[r2SCAN meta-GGA] barium copper fluoride (BaCu₂F₇) (space group #15), at 300 kelvin (remark: metallic, and in good metals electrons carry most of the heat; the lattice part leaves out scattering by electrons, so may be too high): phonon thermal conductivity in the a direction inside one 100 nm grain = 1.7 W/(m K), lattice thermal conductivity along the b axis within a single 100 nm grain = 1.7 W/(m K), lattice contribution to the thermal conductivity along c within one grain of size 100 nm = 1.5 W/(m K)
[r2SCAN meta-GGA] strontium platinum oxide (Sr₂Pt₃O₈) (space group #166), at 300 kelvin: phonon thermal conductivity in the a direction inside one 100 nm grain = 12 W/(m K), lattice thermal conductivity along the b axis within a single 100 nm grain = 12 W/(m K), lattice contribution to the thermal conductivity along c within one grain of size 100 nm = 6.0 W/(m K)
[r2SCAN+rVV10] ScInTe3 (space group Cmc21), at 600 K: phonon thermal conductivity in the a direction inside one 100 nm grain = 1.4 W/(m K), lattice thermal conductivity along the b axis within a single 100 nm grain = 0.25 W/(m K), lattice contribution to the thermal conductivity along c within one grain of size 100 nm = 0.97 W/(m K)
[r2SCAN meta-GGA] In2RhS4 (space group Imma), at 600 K (remark: metallic, and in good metals electrons carry most of the heat; the lattice part leaves out scattering by electrons, so may be too high): phonon thermal conductivity in the a direction inside one 100 nm grain = 1.4 W/(m K), lattice thermal conductivity along the b axis within a single 100 nm grain = 1.5 W/(m K), lattice contribution to the thermal conductivity along c within one grain of size 100 nm = 1.2 W/(m K)
[r2SCAN+rVV10] gold indium selenide (AuInSe₂) (space group #84), at 300 kelvin: phonon thermal conductivity in the a direction inside one 100 nm grain = 0.58 W/(m K), lattice thermal conductivity along the b axis within a single 100 nm grain = 0.58 W/(m K), lattice contribution to the thermal conductivity along c within one grain of size 100 nm = 1.6 W/(m K)
[r2SCAN meta-GGA] strontium silver scandium selenide (SrAgScSe₃) (space group #11), at 300 kelvin: phonon thermal conductivity in the a direction inside one 100 nm grain = 0.73 W/(m K), lattice thermal conductivity along the b axis within a single 100 nm grain = 1.3 W/(m K), lattice contribution to the thermal conductivity along c within one grain of size 100 nm = 0.66 W/(m K)
[r2SCAN meta-GGA] layered antiperovskite Li₇O₂Br₃, at 300 kelvin: phonon thermal conductivity in the a direction inside one 100 nm grain = 2.4 W/(m K), lattice thermal conductivity along the b axis within a single 100 nm grain = 2.4 W/(m K), lattice contribution to the thermal conductivity along c within one grain of size 100 nm = 1.1 W/(m K)
[r2SCAN+rVV10] indium tin selenide (In₄SnSe₈) (space group #160), at 300 kelvin: phonon thermal conductivity in the a direction inside one 100 nm grain = 0.99 W/(m K), lattice thermal conductivity along the b axis within a single 100 nm grain = 0.99 W/(m K), lattice contribution to the thermal conductivity along c within one grain of size 100 nm = 1.1 W/(m K)
[r2SCAN meta-GGA] La2O2Te (space group I4/mmm), at 300 K: phonon thermal conductivity in the a direction inside one 100 nm grain = 7.1 W/(m K), lattice thermal conductivity along the b axis within a single 100 nm grain = 7.1 W/(m K), lattice contribution to the thermal conductivity along c within one grain of size 100 nm = 2.5 W/(m K)
[r2SCAN meta-GGA] Cd₂OTe (space group #122), at 300 kelvin: phonon thermal conductivity in the a direction inside one 100 nm grain = 1.5 W/(m K), lattice thermal conductivity along the b axis within a single 100 nm grain = 1.5 W/(m K), lattice contribution to the thermal conductivity along c within one grain of size 100 nm = 1.4 W/(m K)
[r2SCAN meta-GGA] LuTiO3Cl (space group C2/m), at 300 K: phonon thermal conductivity in the a direction inside one 100 nm grain = 2.6 W/(m K), lattice thermal conductivity along the b axis within a single 100 nm grain = 4.5 W/(m K), lattice contribution to the thermal conductivity along c within one grain of size 100 nm = 1.6 W/(m K)
[r2SCAN meta-GGA] zinc tin oxide (Zn₃Sn₂O₇) (space group #36), at 300 kelvin: phonon thermal conductivity in the a direction inside one 100 nm grain = 3.0 W/(m K), lattice thermal conductivity along the b axis within a single 100 nm grain = 3.9 W/(m K), lattice contribution to the thermal conductivity along c within one grain of size 100 nm = 4.1 W/(m K)
[r2SCAN meta-GGA] barium molybdenum oxide (Ba₂MoO₅) (space group #33), at 600 kelvin: phonon thermal conductivity in the a direction inside one 100 nm grain = 0.81 W/(m K), lattice thermal conductivity along the b axis within a single 100 nm grain = 0.84 W/(m K), lattice contribution to the thermal conductivity along c within one grain of size 100 nm = 1.2 W/(m K)
[r2SCAN meta-GGA] Li3LaAs2 (space group P-3m1), at 300 K: phonon thermal conductivity in the a direction inside one 100 nm grain = 2.8 W/(m K), lattice thermal conductivity along the b axis within a single 100 nm grain = 2.8 W/(m K), lattice contribution to the thermal conductivity along c within one grain of size 100 nm = 2.1 W/(m K)
[r2SCAN+U] Zn2VO4 (space group C2/m), at 300 K: phonon thermal conductivity in the a direction inside one 100 nm grain = 2.2 W/(m K), lattice thermal conductivity along the b axis within a single 100 nm grain = 5.9 W/(m K), lattice contribution to the thermal conductivity along c within one grain of size 100 nm = 3.0 W/(m K)
[r2SCAN+U] Co₃Sb₄O₆F₆ (space group #146), at 300 kelvin: phonon thermal conductivity in the a direction inside one 100 nm grain = 1.2 W/(m K), lattice thermal conductivity along the b axis within a single 100 nm grain = 1.2 W/(m K), lattice contribution to the thermal conductivity along c within one grain of size 100 nm = 1.3 W/(m K)
[r2SCAN meta-GGA] silver copper platinum oxide (AgCuPtO₄) (space group #12), at 600 kelvin: phonon thermal conductivity in the a direction inside one 100 nm grain = 1.8 W/(m K), lattice thermal conductivity along the b axis within a single 100 nm grain = 3.7 W/(m K), lattice contribution to the thermal conductivity along c within one grain of size 100 nm = 1.7 W/(m K)
[r2SCAN+U] ZnNiFe4O8 (space group R3m), at 300 K: phonon thermal conductivity in the a direction inside one 100 nm grain = 8.7 W/(m K), lattice thermal conductivity along the b axis within a single 100 nm grain = 8.7 W/(m K), lattice contribution to the thermal conductivity along c within one grain of size 100 nm = 8.1 W/(m K)
[r2SCAN meta-GGA] SnRbIO₆ (space group #182), at 600 kelvin: phonon thermal conductivity in the a direction inside one 100 nm grain = 2.6 W/(m K), lattice thermal conductivity along the b axis within a single 100 nm grain = 2.6 W/(m K), lattice contribution to the thermal conductivity along c within one grain of size 100 nm = 0.56 W/(m K)
[r2SCAN+rVV10] K2SiAs2 (space group Ibam), at 600 K: phonon thermal conductivity in the a direction inside one 100 nm grain = 0.55 W/(m K), lattice thermal conductivity along the b axis within a single 100 nm grain = 0.46 W/(m K), lattice contribution to the thermal conductivity along c within one grain of size 100 nm = 1.3 W/(m K)
[r2SCAN meta-GGA] lithium scandium oxide (LiScO₂) (space group #141), at 300 kelvin: phonon thermal conductivity in the a direction inside one 100 nm grain = 4.0 W/(m K), lattice thermal conductivity along the b axis within a single 100 nm grain = 4.0 W/(m K), lattice contribution to the thermal conductivity along c within one grain of size 100 nm = 3.6 W/(m K)
[r2SCAN meta-GGA] GdPS4 (space group I41/acd), at 600 K: phonon thermal conductivity in the a direction inside one 100 nm grain = 0.73 W/(m K), lattice thermal conductivity along the b axis within a single 100 nm grain = 0.73 W/(m K), lattice contribution to the thermal conductivity along c within one grain of size 100 nm = 0.83 W/(m K)
[r2SCAN meta-GGA] CoCr2SeS3 (space group Imm2), at 600 K: phonon thermal conductivity in the a direction inside one 100 nm grain = 4.5 W/(m K), lattice thermal conductivity along the b axis within a single 100 nm grain = 4.5 W/(m K), lattice contribution to the thermal conductivity along c within one grain of size 100 nm = 4.0 W/(m K)
[r2SCAN meta-GGA] samarium vanadium oxide (SmVO₄) (space group #141), at 300 kelvin: phonon thermal conductivity in the a direction inside one 100 nm grain = 5.4 W/(m K), lattice thermal conductivity along the b axis within a single 100 nm grain = 5.4 W/(m K), lattice contribution to the thermal conductivity along c within one grain of size 100 nm = 6.9 W/(m K)
[r2SCAN+rVV10] ZrRuI6 (space group P31m), at 600 K: phonon thermal conductivity in the a direction inside one 100 nm grain = 0.22 W/(m K), lattice thermal conductivity along the b axis within a single 100 nm grain = 0.22 W/(m K), lattice contribution to the thermal conductivity along c within one grain of size 100 nm = 1.2 W/(m K)
[r2SCAN meta-GGA] calcium hafnium tin oxide (Ca₂HfSnO₆) (space group #14), at 300 kelvin: phonon thermal conductivity in the a direction inside one 100 nm grain = 4.0 W/(m K), lattice thermal conductivity along the b axis within a single 100 nm grain = 3.8 W/(m K), lattice contribution to the thermal conductivity along c within one grain of size 100 nm = 4.0 W/(m K)
[r2SCAN+U] ε-FeO₂H, at 300 kelvin: phonon thermal conductivity in the a direction inside one 100 nm grain = 12 W/(m K), lattice thermal conductivity along the b axis within a single 100 nm grain = 6.5 W/(m K), lattice contribution to the thermal conductivity along c within one grain of size 100 nm = 8.1 W/(m K)
[r2SCAN+U] monoclinic MnZnLa₂O₆, at 600 kelvin: phonon thermal conductivity in the a direction inside one 100 nm grain = 1.9 W/(m K), lattice thermal conductivity along the b axis within a single 100 nm grain = 1.7 W/(m K), lattice contribution to the thermal conductivity along c within one grain of size 100 nm = 1.8 W/(m K)
[r2SCAN meta-GGA] copper titanium oxide (CuTiO₃) (space group #2), at 300 kelvin: phonon thermal conductivity in the a direction inside one 100 nm grain = 6.4 W/(m K), lattice thermal conductivity along the b axis within a single 100 nm grain = 6.4 W/(m K), lattice contribution to the thermal conductivity along c within one grain of size 100 nm = 6.6 W/(m K)
[r2SCAN+U] ZnFeP₂O₈ (space group #11), at 300 kelvin (remark: metallic, and in good metals electrons carry most of the heat; the lattice part leaves out scattering by electrons, so may be too high): phonon thermal conductivity in the a direction inside one 100 nm grain = 2.3 W/(m K), lattice thermal conductivity along the b axis within a single 100 nm grain = 2.3 W/(m K), lattice contribution to the thermal conductivity along c within one grain of size 100 nm = 2.0 W/(m K)
[r2SCAN meta-GGA] DyVO4 (space group I41/amd), at 600 K: phonon thermal conductivity in the a direction inside one 100 nm grain = 3.1 W/(m K), lattice thermal conductivity along the b axis within a single 100 nm grain = 3.1 W/(m K), lattice contribution to the thermal conductivity along c within one grain of size 100 nm = 4.0 W/(m K)
[r2SCAN+U] Fe3(PO4)2(OH)2 (space group P21/c), at 300 K: phonon thermal conductivity in the a direction inside one 100 nm grain = 3.0 W/(m K), lattice thermal conductivity along the b axis within a single 100 nm grain = 3.0 W/(m K), lattice contribution to the thermal conductivity along c within one grain of size 100 nm = 2.3 W/(m K)